{"compound": "ordered Cd0.5Zn0.5Se0.5Te0.5", "space_group": "P3m1, #156", "system": "(11-20) facet, 4.3 Å film", "method": "DFT (PBEsol)", "mean nearest-neighbour (NN) spacing [angstrom]": 2.467, "vertical distance between the film's topmost and bottommost nuclei [angstrom]": 2.608, "smallest interatomic separation [angstrom]": 2.380}
{"compound": "thortveitite (Sc2Si2O7)", "space_group": "C2/m, #12", "system": "(110) facet, 15.4 Å film", "method": "DFT (PBE)", "mean nearest-neighbour (NN) spacing [angstrom]": 1.721, "vertical distance between the film's topmost and bottommost nuclei [angstrom]": 14.45, "smallest interatomic separation [angstrom]": 1.622}
{"compound": "Si2CGe", "space_group": "R3m, #160", "system": "(11-20) facet, 8.4 Å film", "method": "DFT (PBEsol)", "mean nearest-neighbour (NN) spacing [angstrom]": 2.018, "vertical distance between the film's topmost and bottommost nuclei [angstrom]": 8.270, "smallest interatomic separation [angstrom]": 1.831}
{"compound": "SiO2", "system": "(0001)-cut slab, about 13 Å thick, with S for the outermost O", "method": "DFT (PBEsol)", "mean nearest-neighbour (NN) spacing [angstrom]": 1.649, "thickness between the outermost atoms [angstrom]": 13.30, "minimum distance d_min from a substitution site to any atom in the rest of the slab [angstrom]": 1.937}